Relaxed structures from a DFT study of Sb on In's site in InAl3P4 (P-43m)

They can include metastable forms and reference structures, such as a clean host or a free molecule. Learned potentials proposed many of the starting structures, and made any amorphous part.

A periodic cell (Al18In5P24Sb, charge +2), relaxed in r2SCAN:
48
Lattice="-5.5794 -5.5794 5.5794 -5.5794 5.5794 5.5794 -5.5794 0 -11.1589" pbc="T T T"
Al -8.388 0.063 -8.345
P -7.043 1.475 -7.011
Al -8.338 -2.767 -5.629
In -5.59 -0.003 -5.548
Al -8.349 2.79 -5.52
P -9.708 -4.132 -4.142
P -7.054 -1.477 -4.116
P -12.618 -1.448 -4.115
P -9.699 1.441 -4.126
Al -11.195 -2.772 -2.765
Al -8.361 -0.006 -2.782
Al -2.814 -0.047 -2.812
Al -11.095 2.79 -2.782
Al -5.577 2.774 -2.778
P -7.044 -4.123 -1.481
P -9.686 -1.485 -1.475
P -15.286 -1.431 -1.45
P -4.155 -1.442 -1.455
P -7.037 1.449 -1.451
P -12.591 1.477 -1.482
P -9.707 4.141 -1.436
Al -8.367 -2.813 -0.002
In -11.132 -0.003 -0.028
In -5.604 -0.002 0.022
Al -8.367 2.781 -0.003
P -12.58 -1.445 1.449
P -1.45 -1.431 1.442
P -9.699 1.45 1.444
P -7.028 4.141 1.432
P -9.693 -4.125 1.473
P -7.048 -1.483 1.47
P -4.142 1.476 1.474
Al -5.539 -2.772 2.759
Al -13.921 -0.049 2.805
Al -8.375 -0.006 2.777
Al -11.156 2.774 2.774
Al -5.636 2.791 2.775
P -7.028 -4.131 4.137
P -9.683 -1.475 4.111
P -4.115 -1.448 4.108
P -7.037 1.444 4.118
In -11.151 -0.003 5.54
Al -8.388 2.789 5.513
Sb -5.58 -5.574 5.576
Al -8.397 -2.766 5.623
In -5.579 0.01 5.573
P -9.693 1.473 7.004
Al -8.346 0.063 8.338

A periodic cell (Al18In5P24Sb), relaxed in r2SCAN:
48
Lattice="-5.5794 -5.5794 5.5794 -5.5794 5.5794 5.5794 -5.5794 0 -11.1589" pbc="T T T"
Al -8.382 0.018 -8.347
P -9.7 -1.443 -7.02
P -7.011 1.452 -7.035
Al -8.331 -2.749 -5.576
In -11.148 0.017 -5.576
In -5.554 0.006 -5.586
Al -8.337 2.776 -5.57
P -12.595 -1.44 -4.128
P -7.008 -1.425 -4.117
P -9.692 1.465 -4.119
P -9.602 -4.012 -4.028
P -12.698 4.035 -4.032
Al -11.151 -2.751 -2.762
Al -5.57 -2.779 -2.788
Al -13.92 0.02 -2.801
Al -8.357 0.013 -2.786
Al -2.802 0.009 -2.806
Al -11.143 2.776 -2.762
P -15.193 -1.541 -1.542
P -4.111 -1.451 -1.458
P -7.026 1.465 -1.453
P -9.684 4.129 -1.456
P -7.012 -4.102 -1.434
P -9.689 -1.428 -1.443
P -12.601 1.456 -1.435
Al -8.36 -2.771 0.006
Sb -16.722 0.002 0.014
In -11.149 0.003 0.022
In -5.568 0.003 -0.012
Al -8.362 2.792 0.004
P -9.704 -4.104 1.445
P -4.117 1.457 1.447
P -12.612 -1.448 1.468
P -7.026 -1.431 1.454
P -9.695 1.464 1.464
P -7.036 4.13 1.459
Al -11.151 -2.78 2.795
Al -5.565 -2.757 2.776
Al -13.916 0.016 2.819
Al -8.36 0.011 2.794
Al -5.584 2.776 2.77
P -7.102 -4.036 4.054
P -9.702 -1.434 4.124
P -7.03 1.462 4.13
Al -8.381 -2.755 5.591
In -11.16 -0.001 5.588
Al -8.389 2.772 5.578
P -9.713 1.447 7.041

A periodic cell (Al18In5P24Sb, charge -2), relaxed in r2SCAN with forces of up to 0.13 eV/Å left:
48
Lattice="-5.5794 -5.5794 5.5794 -5.5794 5.5794 5.5794 -5.5794 0 -11.1589" pbc="T T T"
Al -8.366 0.033 -8.337
P -9.691 -1.431 -7.028
P -6.991 1.45 -7.02
In -5.566 -0.022 -5.58
Al -8.309 2.766 -5.551
Al -8.427 -2.833 -5.533
P -9.809 -4.198 -4.219
P -7.046 -1.463 -4.13
P -12.598 -1.428 -4.108
P -9.696 1.455 -4.115
P -12.727 3.981 -3.931
Al -11.111 -2.832 -2.837
Al -5.6 -2.792 -2.791
Al -13.924 0.037 -2.792
Al -8.363 -0.008 -2.789
Al -2.731 -0.011 -2.731
Al -11.136 2.762 -2.727
P -15.099 -1.583 -1.554
P -7.068 -4.116 -1.468
P -9.705 -1.458 -1.464
P -4.131 -1.47 -1.471
P -7.032 1.451 -1.467
P -9.676 4.122 -1.452
P -12.61 1.454 -1.412
Al -8.385 -2.791 0.001
In -11.167 -0.027 0.008
In -5.555 0.003 -0.025
Al -8.357 2.786 0
P -7.037 -1.424 1.417
P -4.125 1.461 1.449
P -7.033 4.12 1.449
P -9.699 -4.146 1.461
P -12.615 -1.451 1.492
P -9.708 1.447 1.455
Al -14.016 0.063 2.734
Al -11.145 -2.792 2.79
Al -5.56 -2.721 2.764
Al -8.364 -0.014 2.793
Al -5.583 2.817 2.818
P -7.153 -3.883 4.007
P -9.733 -1.422 4.134
P -7.031 1.439 4.12
Sb -6.047 5.119 5.121
Al -8.387 -2.717 5.609
In -11.197 0.013 5.577
In -5.58 -0.007 5.575
Al -8.341 2.81 5.565
P -9.721 1.455 7.021

A periodic cell (Al18In5P24Sb, charge -1, atomic moments summing to 0.4 μB), relaxed in r2SCAN with forces of up to 0.11 eV/Å left:
48
Lattice="-5.5794 -5.5794 5.5794 -5.5794 5.5794 5.5794 -5.5794 0 -11.1589" pbc="T T T"
P -7.107 -1.563 -9.519
Al -8.368 0.036 -8.323
P -9.692 -1.438 -7.027
P -7 1.456 -7.017
In -5.581 -0.033 -5.578
Al -8.432 -2.845 -5.543
Al -8.307 2.768 -5.534
P -9.839 -4.241 -4.252
P -7.056 -1.475 -4.127
P -12.603 -1.432 -4.109
P -9.695 1.449 -4.113
Al -11.124 -2.842 -2.846
Al -5.591 -2.791 -2.792
Al -13.916 0.04 -2.793
Al -8.363 -0.01 -2.785
Al -2.764 0.016 -2.762
Al -11.117 2.763 -2.719
P -7.072 -4.114 -1.478
P -15.113 -1.549 -1.516
P -9.708 -1.47 -1.476
P -4.119 -1.46 -1.464
P -7.03 1.458 -1.461
P -12.604 1.453 -1.418
P -9.668 4.127 -1.442
Al -8.386 -2.79 -0.007
In -11.158 -0.031 0
In -5.567 0.004 -0.025
Al -8.35 2.792 0.012
P -9.715 -4.134 1.45
P -7.041 -1.428 1.422
P -4.119 1.45 1.446
P -12.605 -1.447 1.489
P -9.704 1.452 1.452
P -7.023 4.131 1.465
Al -14.015 0.047 2.728
Al -11.147 -2.787 2.796
Al -5.558 -2.718 2.758
Al -8.362 0.003 2.792
Al -5.563 2.801 2.805
P -7.126 -3.907 4.034
P -9.722 -1.422 4.131
P -7.025 1.454 4.128
Sb -6.068 5.102 5.104
Al -8.394 -2.716 5.611
In -11.199 0.018 5.564
In -5.579 -0.007 5.577
Al -8.353 2.802 5.585
P -9.724 1.453 7.027

A periodic cell (Al18In5P24Sb, charge +1, atomic moments summing to 0.5 μB), relaxed in r2SCAN:
48
Lattice="-5.5794 -5.5794 5.5794 -5.5794 5.5794 5.5794 -5.5794 0 -11.1589" pbc="T T T"
Al -8.388 0.042 -8.345
P -9.699 -1.445 -7.035
P -7.024 1.464 -7.027
Al -8.332 -2.754 -5.603
In -11.152 0.015 -5.583
In -5.566 0.001 -5.577
Al -8.341 2.779 -5.549
P -9.649 -4.064 -4.08
P -12.604 -1.443 -4.127
P -7.026 -1.444 -4.123
P -9.695 1.454 -4.124
Al -11.17 -2.755 -2.763
Al -13.917 0.043 -2.817
Al -8.356 0.007 -2.787
Al -2.812 -0.015 -2.817
Al -11.122 2.78 -2.773
P -7.024 -4.11 -1.456
P -15.226 -1.494 -1.51
P -9.687 -1.448 -1.458
P -4.124 -1.45 -1.462
P -12.596 1.464 -1.455
P -7.03 1.462 -1.454
P -9.692 4.132 -1.455
Al -8.361 -2.786 -0.002
Sb -16.725 0.002 -0.001
In -11.139 0.002 0.002
In -5.582 0.001 -0.008
Al -8.363 2.791 -0.001
P -7.031 4.135 1.448
P -9.7 -4.111 1.451
P -1.5 -1.489 1.5
P -12.6 -1.446 1.456
P -7.034 -1.449 1.454
P -9.695 1.462 1.453
P -4.126 1.464 1.452
Al -11.153 -2.789 2.793
Al -5.554 -2.758 2.762
Al -13.914 -0.013 2.811
Al -8.367 0.005 2.782
Al -11.153 2.792 2.78
Al -5.606 2.779 2.766
P -7.072 -4.076 4.083
P -9.696 -1.449 4.116
P -7.032 1.455 4.12
Al -8.387 2.778 5.545
Al -8.39 -2.755 5.601
In -11.156 -0.001 5.567
P -9.703 1.461 7.023

A periodic cell (Al18In5P24Sb, charge -1, atomic moments summing to 0.4 μB), relaxed in r2SCAN with forces of up to 0.12 eV/Å left:
48
Lattice="-5.5794 -5.5794 5.5794 -5.5794 5.5794 5.5794 -5.5794 0 -11.1589" pbc="T T T"
P -7.057 1.457 -7.07
Al -8.312 -2.784 -5.629
In -5.581 0.006 -5.646
Al -8.419 2.809 -5.631
P -6.989 -1.454 -4.156
P -9.678 1.415 -4.157
P -9.526 -4.04 -4.063
Al -2.797 -0.029 -2.879
Al -11.155 -2.813 -2.828
Al -8.348 -0.029 -2.825
Al -11.134 2.688 -2.792
P -7.001 -4.142 -1.47
P -9.691 -1.464 -1.482
P -4.096 -1.469 -1.484
P -12.597 1.395 -1.455
P -7.024 1.438 -1.499
P -9.696 4.098 -1.493
Al -8.349 -2.796 -0.043
In -11.15 -0.046 0.001
In -5.556 0.011 -0.041
Al -8.364 2.761 -0.036
Sb -0.414 0.385 0.38
P -9.705 -4.136 1.384
P -12.608 -1.502 1.434
P -7.015 -1.445 1.391
P -9.692 1.431 1.43
P -4.115 1.451 1.437
P -7.032 4.08 1.417
Al -5.544 -2.779 2.705
Al -2.77 -0.025 2.743
Al -11.14 -2.812 2.754
Al -13.895 -0.035 2.776
Al -8.355 -0.028 2.753
Al -11.136 2.777 2.764
Al -5.546 2.814 2.807
P -7.112 -4.03 3.898
P -9.695 -1.474 4.09
P -4.127 -1.469 4.107
P -7.015 1.418 4.076
P -4.249 4.208 4.228
Al -8.338 -2.828 5.55
Al -8.377 2.691 5.535
In -11.153 -0.043 5.553
In -5.593 -0.025 5.573
P -7.053 -1.468 7.03
P -9.711 1.397 7.006
P -7.13 3.881 7.122
Al -8.422 -0.047 8.409

A periodic cell (Al18In5P24Sb, charge -1, atomic moments summing to 0.3 μB), relaxed in r2SCAN with forces of up to 0.14 eV/Å left:
48
Lattice="-5.5794 -5.5794 5.5794 -5.5794 5.5794 5.5794 -5.5794 0 -11.1589" pbc="T T T"
Al -8.383 0.02 -8.352
P -6.996 1.448 -7.04
Al -8.347 -2.735 -5.582
In -11.152 0.007 -5.582
In -5.54 0.009 -5.589
Al -8.332 2.775 -5.581
Sb -11.121 5.358 -5.542
P -9.653 -3.995 -4.085
P -12.604 -1.428 -4.132
P -7.006 -1.421 -4.129
P -9.694 1.466 -4.128
Al -5.572 -2.775 -2.793
Al -11.15 -2.74 -2.781
Al -8.363 0.012 -2.797
Al -2.764 0.045 -2.777
Al -11.148 2.776 -2.763
P -7.031 -4.099 -1.456
P -4.101 -1.444 -1.474
P -7.031 1.47 -1.461
P -9.684 4.136 -1.476
P -9.695 -1.422 -1.445
P -12.61 1.454 -1.432
Al -8.359 -2.769 -0.001
In -11.159 0.006 0.019
In -5.564 0.005 -0.029
Al -8.367 2.799 -0.004
P -7.024 -1.423 1.443
P -4.115 1.452 1.423
P -9.69 -4.098 1.454
P -12.626 -1.441 1.464
P -9.698 1.47 1.459
P -7.043 4.136 1.461
Al -5.583 2.773 2.747
Al -11.156 -2.776 2.787
Al -5.579 -2.753 2.782
Al -13.958 0.046 2.77
Al -8.362 0.013 2.79
P -3.992 3.989 3.983
P -7.047 -4.035 4.104
P -9.709 -1.43 4.12
P -4.124 -1.428 4.126
P -7.031 1.465 4.121
Al -8.369 -2.75 5.573
In -11.178 0.004 5.576
Al -8.406 2.766 5.571
P -9.735 1.443 7.034
P -7.175 3.981 7.167
Al -8.348 0.02 8.347

A periodic cell (Al36In11P48Sb, charge +2), relaxed in r2SCAN:
96
Lattice="5.5794 11.1589 5.5794 5.5794 5.5794 -11.1589 -5.5794 11.1589 -5.5794" pbc="T T T"
Al 0.059 13.928 -13.923
P 1.456 15.286 -12.59
In 0.002 11.177 -11.154
Al 2.783 19.523 -11.154
Al 2.764 8.401 -11.102
Al 2.802 13.946 -11.143
In 0.002 16.753 -11.142
P 4.125 9.729 -9.701
P 1.458 12.622 -9.697
P -1.45 15.29 -9.705
P 4.126 15.293 -9.701
P 1.459 18.201 -9.693
P 4.127 20.857 -9.708
Al -0.012 8.395 -8.352
Al -2.77 11.215 -8.39
Al 2.782 11.171 -8.355
Al 5.568 13.946 -8.375
Al 0.015 13.97 -8.371
Al 2.789 16.741 -8.364
Al 5.573 19.527 -8.361
Al 2.797 22.314 -8.381
Al 2.769 5.637 -8.349
Al 5.529 8.397 -8.343
P 4.124 23.791 -7.056
P 4.117 7.045 -7.019
P 1.455 9.71 -7.029
P 7.034 9.693 -7.045
P -1.44 12.625 -7.042
P 4.118 12.627 -7.034
P 1.455 15.299 -7.023
P 7.013 15.292 -7.032
P 4.109 18.211 -7.032
P 1.457 20.877 -7.039
P 7.04 20.855 -7.026
Al 2.806 2.815 -5.591
In 0.005 5.596 -5.577
Al 2.789 8.391 -5.564
In 0.017 11.174 -5.578
In 5.582 11.172 -5.59
Al 8.342 13.929 -5.632
Al -2.764 13.976 -5.63
Al 2.788 13.96 -5.576
In -0.011 16.752 -5.578
In 5.559 16.756 -5.579
Al 2.777 19.544 -5.579
Al -2.763 8.349 -5.52
P 1.462 7.043 -4.122
P -1.43 9.706 -4.124
P 4.136 9.721 -4.125
P -4.117 12.612 -4.117
P 1.466 12.622 -4.121
P 7.051 12.632 -4.125
P -1.465 15.272 -4.126
P 4.12 15.298 -4.123
P 9.721 15.296 -4.14
P 1.455 18.21 -4.107
P 7.012 18.208 -4.114
P 4.108 20.879 -4.117
Al 0.056 2.821 -2.815
Al -2.773 5.569 -2.773
Al 2.804 5.592 -2.798
Al 0.017 8.367 -2.777
Al 5.582 8.381 -2.791
Al -2.754 11.103 -2.755
Al 2.795 11.162 -2.791
Al 0.004 13.944 -2.796
Al 5.579 13.965 -2.802
Al 2.778 16.734 -2.782
Al -0.053 19.507 -2.816
P 1.458 4.149 -1.455
P -1.458 7.045 -1.458
P 4.125 7.048 -1.462
P 1.459 9.713 -1.453
P -1.466 12.623 -1.466
P 4.127 12.631 -1.47
P 1.451 15.277 -1.452
P 7.043 15.3 -1.472
P -1.464 18.18 -1.463
P 4.103 18.21 -1.455
P 1.44 20.874 -1.438
Sb 0 0.027 0.001
In 0.002 5.606 0.001
Al 2.784 8.367 -0.011
In 0 11.16 -0.001
In 5.58 11.176 -0.02
Al 2.798 13.947 -0.005
In -0.002 16.729 -0.002
P 4.127 9.713 1.435
P 7.045 12.629 1.434
P 1.46 7.046 1.46
P 1.464 12.627 1.465
P 4.133 15.276 1.46
P 1.463 18.174 1.462
Al 2.776 5.568 2.775
Al 2.756 11.109 2.757
P 4.116 12.621 4.117

A periodic cell (Al36In11P48Sb), relaxed in r2SCAN:
96
Lattice="5.5794 11.1589 5.5794 5.5794 5.5794 -11.1589 -5.5794 11.1589 -5.5794" pbc="T T T"
Al -0.006 13.93 -13.921
P 1.449 15.29 -12.615
P 4.117 23.791 -12.619
Al 2.785 13.951 -11.159
In -0.008 16.749 -11.161
In 5.578 16.742 -11.158
Al 2.788 19.529 -11.153
In 5.579 22.335 -11.157
Al 2.781 8.387 -11.143
Sb 5.589 27.853 -11.145
P 4.125 9.717 -9.701
P 1.457 12.615 -9.706
P 7.038 12.618 -9.698
P -1.456 15.285 -9.708
P 4.127 15.281 -9.707
P 1.456 18.194 -9.698
P 7.036 18.187 -9.7
P 4.13 20.865 -9.706
Al -0.008 8.374 -8.366
Al -2.757 11.169 -8.405
Al 2.785 11.162 -8.367
Al 0.004 13.95 -8.378
Al 5.578 13.948 -8.366
Al 2.791 16.732 -8.371
Al 5.582 19.526 -8.368
Al 2.788 22.309 -8.367
Al 8.369 22.314 -8.367
Al 2.751 5.588 -8.333
Al 5.569 8.399 -8.347
P 4.111 7.048 -7.039
P 1.452 9.705 -7.034
P 7.032 9.716 -7.019
P -1.461 12.628 -7.047
P 4.117 12.619 -7.036
P 1.457 15.277 -7.042
P 7.03 15.285 -7.027
P 4.117 18.199 -7.04
P 1.45 20.863 -7.031
P 7.041 20.86 -7.037
P 4.116 23.762 -7.026
Al 2.791 2.795 -5.586
Al -2.765 8.354 -5.584
Al 2.78 8.369 -5.573
In -0.003 11.17 -5.587
In 5.564 11.163 -5.565
Al 2.788 13.95 -5.578
Al 8.338 13.928 -5.569
Al -2.77 13.979 -5.588
In 0.014 16.744 -5.593
In 5.577 16.751 -5.575
Al 2.791 19.532 -5.58
In 5.584 22.316 -5.588
P 1.451 7.036 -4.121
P -1.456 9.711 -4.13
P 4.115 9.698 -4.122
P 1.459 12.614 -4.122
P 7.02 12.602 -4.111
P -4.063 12.713 -4.064
P -1.441 15.297 -4.127
P 4.127 15.284 -4.128
P 1.468 18.183 -4.136
P 7.035 18.205 -4.114
P 4.135 20.866 -4.139
P 9.584 15.202 -4.01
Al 0.016 2.808 -2.798
Al 2.792 5.583 -2.794
Al -0.002 8.372 -2.792
Al 5.579 8.37 -2.79
Al -2.783 11.16 -2.782
Al 2.786 11.153 -2.787
Al 0.004 13.95 -2.791
Al 5.577 13.952 -2.787
Al -2.788 16.737 -2.787
Al 2.791 16.73 -2.789
Al 0.007 19.508 -2.819
P 1.564 20.786 -1.571
P 1.458 4.138 -1.455
P -1.465 7.045 -1.463
P 4.122 7.04 -1.461
P 1.451 9.702 -1.45
P -1.457 12.621 -1.455
P 4.116 12.619 -1.461
P 4.131 18.184 -1.461
P 1.452 15.285 -1.447
P 7.016 15.286 -1.441
In -0.003 5.594 -0.003
Al 2.791 8.368 0
In 5.582 11.171 -0.001
Al 2.789 13.946 0.005
In 5.569 16.736 0.007
P 4.13 9.706 1.451
P 7.044 12.625 1.456
P 4.121 15.279 1.463
P 1.462 18.209 1.462
Al 2.785 11.147 2.787
P 4.076 12.686 4.075

A periodic cell (Al36In11P48Sb, charge -2), relaxed in r2SCAN:
96
Lattice="5.5794 11.1589 5.5794 5.5794 5.5794 -11.1589 -5.5794 11.1589 -5.5794" pbc="T T T"
P 1.36 18.144 -15.373
Al 2.719 16.816 -14.015
Al 0.001 13.949 -13.901
Al 2.789 22.288 -13.944
P 4.113 12.626 -12.619
P 1.466 15.31 -12.619
P 4.103 18.197 -12.63
P 4.107 23.76 -12.628
In 5.578 11.169 -11.157
Al 2.78 13.963 -11.164
In -0.008 16.756 -11.172
In 5.567 16.761 -11.166
Al 2.789 19.541 -11.168
In 5.574 22.334 -11.16
Al 2.793 8.414 -11.135
P 4.132 9.726 -9.682
P 1.452 12.617 -9.712
P 7.04 12.619 -9.693
P -1.457 15.29 -9.715
P 4.119 15.289 -9.712
P 1.459 18.206 -9.703
P 7.044 18.159 -9.69
P 4.127 20.866 -9.701
P 7.034 23.798 -9.699
Al 5.635 8.335 -8.425
Al -2.738 11.194 -8.39
Al 2.783 11.162 -8.365
Al 5.563 13.95 -8.366
Al 0.001 13.953 -8.379
Al 2.788 16.74 -8.371
Al 5.596 19.521 -8.38
Al 2.779 22.322 -8.376
Al 8.362 22.32 -8.371
Al 2.763 5.613 -8.31
Al 8.423 16.696 -8.311
P 9.603 18.367 -7.131
P 4.125 7.079 -7.034
P 1.439 9.711 -7.032
P 7.012 9.7 -7.032
P 4.111 12.612 -7.031
P -1.459 12.659 -7.029
P 1.458 15.279 -7.044
P 7.003 15.275 -7.034
P 4.118 18.207 -7.042
P 1.457 20.864 -7.031
P 7.035 20.87 -7.039
P 4.117 23.759 -7.024
Sb 10.703 16.235 -6.026
Al -2.75 8.371 -5.574
Al 2.776 8.375 -5.573
In -0.017 11.177 -5.582
In 5.574 11.153 -5.566
Al 2.791 13.951 -5.576
Al 8.398 13.986 -5.595
In 0.008 16.733 -5.582
In 5.575 16.747 -5.58
Al 2.781 19.522 -5.565
In 5.575 22.309 -5.59
Al -2.85 13.914 -5.518
P 1.443 7.038 -4.123
P -1.465 9.731 -4.11
P 4.11 9.7 -4.117
P 1.451 12.626 -4.115
P 7.032 12.614 -4.141
P -1.457 15.28 -4.142
P 4.124 15.285 -4.12
P 1.435 18.193 -4.124
P 7.033 18.209 -4.119
P 4.13 20.871 -4.135
P 9.539 15.169 -3.909
Al 0.02 2.834 -2.782
Al 2.789 5.583 -2.792
Al -0.011 8.383 -2.794
Al 5.578 8.372 -2.784
Al 2.784 11.16 -2.786
Al 5.588 13.942 -2.795
Al -0.014 13.961 -2.786
Al 2.78 16.743 -2.796
Al 5.565 19.529 -2.789
Al -0.02 19.564 -2.76
P 1.66 20.751 -1.616
P 4.123 7.033 -1.464
P 1.442 9.709 -1.455
P 4.112 12.627 -1.457
P 4.13 18.181 -1.457
P 1.474 4.144 -1.444
P 1.455 15.287 -1.448
P 7.016 15.29 -1.443
Al 2.788 8.371 -0.011
In 5.574 11.167 -0.001
Al 2.775 13.941 0.021
Al 8.365 13.95 -0.01
In 5.564 16.729 0.002
P 4.121 9.696 1.427
P 7.035 12.63 1.457
P 4.116 15.289 1.461

A periodic cell (Al36In11P48Sb, charge -1, atomic moments summing to 0.4 μB), relaxed in r2SCAN:
96
Lattice="5.5794 11.1589 5.5794 5.5794 5.5794 -11.1589 -5.5794 11.1589 -5.5794" pbc="T T T"
P 1.307 18.071 -15.421
Al 2.705 16.781 -14.024
Al 2.789 11.156 -13.94
Al 0.018 13.932 -13.886
Al 2.796 22.3 -13.933
P 4.079 18.192 -12.651
P 4.118 12.622 -12.61
P 1.469 15.295 -12.603
P 4.118 23.785 -12.613
In -0.009 16.748 -11.172
In 5.547 16.759 -11.183
Al 2.781 19.53 -11.171
In 5.572 22.328 -11.161
Al 2.779 8.419 -11.129
In 5.579 11.164 -11.149
Al 2.789 13.955 -11.148
P 4.132 9.714 -9.681
P 1.451 12.612 -9.699
P 7.045 12.619 -9.685
P -1.452 15.29 -9.703
P 4.129 15.286 -9.699
P 1.456 18.197 -9.7
P 7.018 18.18 -9.713
P 4.123 20.859 -9.707
P 7.036 23.782 -9.693
Al 5.615 8.305 -8.433
Al -0.01 8.377 -8.358
Al -2.737 11.188 -8.388
Al 2.79 11.161 -8.359
Al 0.002 13.953 -8.365
Al 5.583 13.957 -8.353
Al 2.791 16.738 -8.366
Al 5.58 19.523 -8.372
Al 2.783 22.31 -8.373
Al 2.761 5.607 -8.308
Al 8.384 16.744 -8.347
P 7.015 9.681 -7.054
P 9.614 18.374 -7.119
P 4.117 7.065 -7.031
P 1.448 9.711 -7.023
P -1.461 12.644 -7.031
P 4.115 12.622 -7.029
P 1.458 15.283 -7.036
P 7.033 15.291 -7.018
P 4.117 18.203 -7.032
P 1.452 20.865 -7.028
P 7.025 20.869 -7.034
P 4.11 23.758 -7.023
Sb 10.689 16.253 -6.038
Al 2.791 2.797 -5.581
Al -2.738 8.353 -5.554
Al 2.784 8.374 -5.567
In 5.572 11.14 -5.587
In -0.021 11.168 -5.579
Al 2.786 13.951 -5.571
Al 8.383 13.967 -5.557
In -0.016 16.719 -5.578
In 5.579 16.748 -5.574
Al 2.776 19.521 -5.57
In 5.569 22.314 -5.582
Al -2.863 13.884 -5.532
P 1.45 7.034 -4.117
P -1.455 9.716 -4.104
P 4.115 9.704 -4.113
P 1.452 12.616 -4.115
P 7.022 12.595 -4.132
P -1.482 15.262 -4.133
P 4.125 15.287 -4.121
P 1.442 18.174 -4.131
P 7.035 18.209 -4.109
P 4.127 20.863 -4.133
P 9.599 15.199 -3.921
Al 0.024 2.841 -2.791
Al 2.791 5.581 -2.781
Al 0 8.376 -2.781
Al 5.579 8.371 -2.785
Al 2.785 11.158 -2.779
Al -0.02 13.95 -2.79
Al 5.582 13.942 -2.796
Al 2.781 16.731 -2.789
Al 0.016 19.543 -2.772
P 1.647 20.78 -1.554
P 4.121 7.043 -1.456
P 4.121 12.623 -1.456
P 1.447 15.279 -1.451
P 4.13 18.179 -1.46
P 1.471 4.136 -1.438
P 1.451 9.705 -1.441
P 7.016 15.284 -1.444
Al 2.798 8.378 0.013
In 5.578 11.167 0.006
Al 2.78 13.943 0.008
In 5.568 16.733 0.001
P 4.134 9.711 1.461
P 7.041 12.629 1.463
P 4.117 15.288 1.456

A periodic cell (Al36In11P48Sb, charge +1, atomic moments summing to 0.5 μB), relaxed in r2SCAN:
96
Lattice="5.5794 11.1589 5.5794 5.5794 5.5794 -11.1589 -5.5794 11.1589 -5.5794" pbc="T T T"
Al 0.027 13.929 -13.922
P 1.453 15.288 -12.603
In 0.003 11.169 -11.157
Al 2.794 13.95 -11.151
Al 2.788 19.527 -11.152
Al 2.77 8.399 -11.128
In -0.002 16.749 -11.148
P 4.128 9.72 -9.705
P 1.459 12.62 -9.7
P -1.456 15.285 -9.704
P 4.125 15.289 -9.703
P 1.459 18.198 -9.697
P 4.127 20.864 -9.706
Al -0.006 8.379 -8.363
Al -2.76 11.189 -8.399
Al 2.787 11.164 -8.364
Al 5.574 13.948 -8.373
Al 0.007 13.958 -8.374
Al 2.787 16.737 -8.367
Al 5.577 19.526 -8.369
Al 2.789 22.311 -8.372
Al 2.759 5.609 -8.337
Al 5.554 8.4 -8.345
P 4.119 7.045 -7.032
P 1.455 9.705 -7.036
P 7.036 9.706 -7.029
P -1.452 12.625 -7.04
P 4.119 12.623 -7.039
P 1.456 15.284 -7.033
P 7.024 15.288 -7.03
P 4.115 18.203 -7.04
P 1.454 20.866 -7.034
P 7.034 20.861 -7.035
P 4.119 23.776 -7.043
Al 2.797 2.8 -5.585
In 0.001 5.59 -5.576
Al -2.763 8.35 -5.552
Al 2.785 8.378 -5.572
In 0.012 11.17 -5.582
In 5.571 11.167 -5.579
Al 8.343 13.93 -5.601
Al -2.766 13.979 -5.605
Al 2.789 13.951 -5.578
In 0.001 16.746 -5.589
In 5.566 16.751 -5.579
Al 2.784 19.531 -5.581
P 1.459 7.04 -4.12
P -1.443 9.71 -4.127
P 4.127 9.705 -4.124
P 1.461 12.619 -4.12
P 7.038 12.617 -4.12
P -4.089 12.663 -4.089
P 9.649 15.245 -4.067
P -1.45 15.286 -4.124
P 4.125 15.287 -4.126
P 1.459 18.197 -4.12
P 7.029 18.203 -4.119
P 4.122 20.865 -4.129
Al 0.031 2.818 -2.808
Al -2.782 5.573 -2.782
Al 2.796 5.586 -2.793
Al 0.008 8.37 -2.785
Al 5.581 8.372 -2.79
Al -2.77 11.132 -2.77
Al 2.792 11.157 -2.792
Al 0.005 13.948 -2.791
Al 5.576 13.952 -2.795
Al 2.787 16.732 -2.79
Al -0.023 19.51 -2.815
P 1.455 4.14 -1.452
P -1.463 7.046 -1.463
P 4.121 7.044 -1.46
P 1.457 9.71 -1.454
P -1.463 12.623 -1.463
P 4.119 12.623 -1.464
P 1.453 15.284 -1.452
P 7.028 15.285 -1.456
P -1.462 18.196 -1.461
P 4.116 18.198 -1.461
P 1.512 20.825 -1.51
In -0.001 5.603 -0.002
Al 2.786 8.369 -0.005
In -0.002 11.16 -0.002
In 5.58 11.172 -0.013
Al 2.79 13.947 -0.002
In -0.001 16.74 -0.001
Sb 0.002 22.307 0.003
P 4.128 9.709 1.444
P 7.04 12.624 1.449
P 1.461 7.042 1.461
P 1.461 12.616 1.461
P 4.125 15.28 1.455
P 1.461 18.191 1.462
Al 2.784 5.574 2.784
Al 2.773 11.13 2.773
P 4.09 12.663 4.091

A periodic cell (Al18In5P24Sb), relaxed in r2SCAN with forces of up to 0.16 eV/Å left:
48
Lattice="-5.5794 -5.5794 5.5794 -5.5794 5.5794 5.5794 -5.5794 0 -11.1589" pbc="T T T"
P -7.069 -1.501 -9.553
Al -8.374 0.062 -8.312
P -9.678 -1.443 -7.028
P -7.015 1.479 -7.006
In -11.155 -0.009 -5.581
In -5.598 -0.034 -5.572
Al -8.43 -2.855 -5.544
Al -8.309 2.783 -5.506
P -9.863 -4.27 -4.278
P -7.065 -1.483 -4.122
P -12.604 -1.433 -4.096
P -9.696 1.448 -4.113
Al -11.127 -2.85 -2.847
Al -8.359 -0.008 -2.781
Al -2.796 0.018 -2.79
Al -13.906 0.064 -2.798
Al -11.089 2.78 -2.724
P -7.07 -4.116 -1.484
P -15.141 -1.496 -1.482
P -9.702 -1.48 -1.486
P -4.128 -1.45 -1.458
P -7.029 1.461 -1.452
P -12.594 1.475 -1.436
P -9.663 4.142 -1.433
Al -8.385 -2.795 -0.009
In -11.145 -0.027 -0.018
In -5.586 -0.005 -0.012
Al -8.35 2.794 0.016
P -9.725 -4.127 1.449
P -7.045 -1.451 1.444
P -4.125 1.447 1.449
P -9.701 1.451 1.448
P -12.592 -1.432 1.489
P -7.02 4.142 1.463
Al -14.014 0.043 2.724
Al -11.148 -2.783 2.802
Al -5.536 -2.726 2.763
Al -8.361 0.009 2.792
Al -11.167 2.785 2.784
Al -5.566 2.794 2.791
P -7.076 -3.974 4.087
P -9.697 -1.44 4.131
P -7.021 1.456 4.135
Sb -6.133 5.027 5.036
In -11.192 0.009 5.547
Al -8.391 -2.724 5.636
Al -8.37 2.797 5.583
P -9.723 1.452 7.023
